Calculated properties

otherwise H-passivated Si(001)-(2×1) surface, band of the antisymmetric Si-H stretch of SiH3 bonded to Si (2 modes per cell) at the reacting site after the step Si2H6(g) → SiH3* + SiH3* (at the two atoms of one dimer (bare Si and bare Ge)), lateral cell size 2.4 nm² / GGA-PBEsol (remark: not checked against measurements; the product may have lower forms; rough, from few k-points) / IR band intensity per simulation cell (sum over both field directions parallel to the surface): 210 km/mol
α-cristobalite SiO2(101) with 4.9 single silanols per nm², band of the Hf-O stretch of OH bonded to Hf (one mode per cell) at the reacting site before the step Hf-O-H* + SiH3(NiPr2) → Hf-O-SiH3* + HNiPr2 (earlier: HfCl4 binds at O-H and loses Cl as HCl, then H2O replaces the grafted group's Cl with OH, releasing HCl (three times)), 1.6 nm² cell / rev-vdW-DF2 (remark: not checked against measurements; less sure, as it couples to atoms that were held) / IR intensity per cell with the field normal to the surface: 96 km/mol